Relaxed structures from a DFT study of Hf(NMe2)4 adsorbed on hydroxylated monoclinic ZrO2(-111), with 2.3 terminal OH, 2.3 bridging OH and 2.3 H2O per nm²

They can include metastable forms and reference structures, such as a clean host or a free molecule. Learned potentials proposed many of the starting structures, and made any amorphous part.

A slab (H24O84Zr36), relaxed in r2SCAN+rVV10 with the first 54 atoms held:
144
Lattice="11.9703 0 0 -4.9808 11.1149 0 0 0 28" pbc="T T F"
H 5.86 0.413 5.001
H 0.212 4.119 5
H 6.529 7.819 5
H 2.756 1.686 5.136
H 9.077 5.382 5.142
H 3.428 9.094 5.138
O 3.111 2.58 5.241
H 2.304 3.185 5.204
O -2.541 6.278 5.242
H 8.622 6.88 5.203
O 3.781 9.988 5.242
H 2.974 10.592 5.203
O 6.649 0.411 5.551
O 0.999 4.117 5.552
O 7.317 7.815 5.551
H 7.423 2.475 5.791
H 1.771 6.178 5.792
H -3.879 9.885 5.791
O 7.936 3.178 6.227
O 2.284 6.881 6.227
O -3.366 10.587 6.227
O 10.723 0.509 6.805
O 5.073 4.215 6.805
O -0.578 7.92 6.805
O 4.259 0.51 6.94
O -1.391 4.214 6.941
O 4.928 7.92 6.941
Zr 3.949 6.026 7.35
Zr -1.702 9.731 7.35
Zr 9.599 2.321 7.351
Zr 3.822 2.596 7.441
Zr -1.828 6.301 7.441
Zr 4.492 10.006 7.441
O 8.315 0.715 7.514
O 2.665 4.42 7.515
O -2.986 8.125 7.513
Zr 6.312 0.16 7.612
O 1.773 2 7.566
Zr 0.662 3.865 7.612
O 8.094 5.705 7.568
Zr 6.982 7.569 7.612
O 2.442 9.41 7.565
Zr 0.514 0.441 7.912
Zr 6.833 4.146 7.912
Zr 1.183 7.851 7.912
O 5.869 2.146 8.228
O 0.219 5.851 8.228
O 6.539 9.556 8.228
O -0.573 2.288 8.497
O 5.747 5.994 8.497
O 0.096 9.698 8.497
O 8.567 3.174 8.825
O 2.917 6.88 8.825
O -2.733 10.584 8.825
O 3.767 2.874 9.494
O -1.881 6.59 9.489
O 4.436 10.296 9.494
O 6.671 0.195 9.89
O 1.023 3.9 9.869
O 7.336 7.606 9.874
O 0.218 0.334 10.044
O 6.542 4.035 10.045
O 0.889 7.744 10.047
Zr 5.516 2.039 10.399
Zr -0.118 5.738 10.377
Zr 6.181 9.453 10.399
O 4.257 0.453 10.696
Zr -0.26 2.338 10.658
O -1.398 4.167 10.662
Zr 6.059 6.043 10.661
O 4.92 7.863 10.682
Zr 0.411 9.751 10.69
O 9.733 1.734 10.838
Zr 8.592 3.558 10.843
O 4.082 5.439 10.825
O -1.573 9.142 10.824
Zr 2.932 7.256 10.853
Zr -2.709 10.965 10.851
Zr 8.468 0.14 11.082
Zr 2.816 3.861 11.073
Zr -2.85 7.567 11.051
O 1.783 1.854 11.447
O 8.108 5.559 11.443
O 2.46 9.258 11.458
O 7.314 2 11.621
O 1.648 5.705 11.602
O -3.991 9.414 11.599
O 4.589 3.028 11.972
O -1.063 6.742 11.959
O 5.241 10.413 11.98
O -0.266 2.694 12.685
O 6.066 6.368 12.695
O 0.395 10.013 12.734
O 8.909 3.621 13.012
O 3.232 7.284 13.024
O -2.378 11.007 13.031
O 8.117 0.028 13.232
O 2.473 3.755 13.196
O -3.199 7.443 13.192
Zr 1.485 1.754 13.587
Zr 7.824 5.457 13.597
Zr 2.159 9.132 13.613
Zr 7.667 2.012 13.848
O 0.241 0.179 13.914
O 5.648 1.446 13.93
O 0.002 5.165 13.921
Zr 2.011 5.69 13.927
Zr -1.117 7.003 13.931
O 6.342 8.866 13.947
Zr -3.622 9.42 13.859
Zr 4.517 3.305 14.005
O 6.583 3.877 13.995
Zr 5.186 10.697 14.025
O 0.918 7.551 14.131
Zr -1.27 3.571 14.168
Zr 5.046 7.272 14.162
Zr -0.612 10.981 14.243
O -1.58 9.011 14.532
O 9.697 1.677 14.553
O 4.107 5.367 14.567
O 3.244 1.744 14.659
O -2.366 5.439 14.702
O 3.951 9.084 14.684
O 1.194 10.159 15.245
O 0.395 2.73 15.253
O 6.743 6.453 15.27
H 0.931 3.475 15.639
H 1.708 10.914 15.594
H 7.252 7.167 15.691
O 7.294 1.65 15.919
O 1.751 5.013 15.861
O -3.957 9.217 15.925
H 6.04 2.572 16.244
O 5.899 10.745 16.232
H 11.23 0.529 16.309
O 5.182 3.121 16.271
H 6.713 10.148 16.266
H 2.568 4.952 16.363
O 4.074 0.146 16.542
H 8.089 1.663 16.461
H 5.464 4.018 16.496
H -3.156 9.273 16.455
H 3.997 1.104 16.675
H -0.116 10.95 17.001
